Simulation summary

## Cu27Se16 [Pm]
PET-MAD corrected by r2SCAN, by classical dynamics results
activation energy of Cu's diffusion in the perfect crystal, in dynamics under a potential corrected by DFT: 0.20 eV
log tracer diffusion coefficient of Cu (or its upper limit) at 600 K in the perfect crystal: -5.04 log₁₀ of cm²/s